[PBEsol] GaAl3C2O2 (space group Fmm2): speed of sound (shear waves, polycrystal) = 4.829 km s⁻¹, Θ_D (elastic) = 708.6 K
[PBEsol] InCdLiSe3 (space group Cm): speed of sound (shear waves, polycrystal) = 1.659 km s⁻¹, Θ_D (elastic) = 185.9 K
[PBEsol] CoWZrSi2 (space group I-4m2): speed of sound (shear waves, polycrystal) = 2.471 km s⁻¹, Θ_D (elastic) = 337.1 K
[PBEsol] Ca2BaS3 (space group Immm): speed of sound (shear waves, polycrystal) = 2.740 km s⁻¹, Θ_D (elastic) = 304.7 K
[PBEsol] CaK2I4 (space group C2/m): speed of sound (shear waves, polycrystal) = 1.375 km s⁻¹, Θ_D (elastic) = 132.3 K
[PBEsol] Rh2Ni3 (space group I4/mmm): speed of sound (shear waves, polycrystal) = 3.104 km s⁻¹, Θ_D (elastic) = 454.8 K
[rev-vdW-DF2] LiSeAsS (space group Pm): speed of sound (shear waves, polycrystal) = 2.353 km s⁻¹, Θ_D (elastic) = 282.4 K
[PET-OMAD-S (machine-learned potential)] Mo3As2P (space group R32): speed of sound (shear waves, polycrystal) = 3.340 km s⁻¹, Θ_D (elastic) = 447.9 K
[PBEsol] KHBr2 (space group R-3m) (remark: doubtful: two programs disagree under PBEsol): speed of sound (shear waves, polycrystal) = 0.818 km s⁻¹, Θ_D (elastic) = 83.89 K
[PET-MAD-S 1.6 (machine-learned potential)] ZrHf2Ca3Sb6 (space group Cm): speed of sound (shear waves, polycrystal) = 2.238 km s⁻¹, Θ_D (elastic) = 243.0 K
[MACE-MPA-0 (machine-learned potential)] NiCo3Mn (space group Cm): speed of sound (shear waves, polycrystal) = 3.241 km s⁻¹, Θ_D (elastic) = 478.3 K
[PET-OMat-S (machine-learned potential)] Al4AgCuSr2Si2 (space group C2): speed of sound (shear waves, polycrystal) = 3.132 km s⁻¹, Θ_D (elastic) = 379.1 K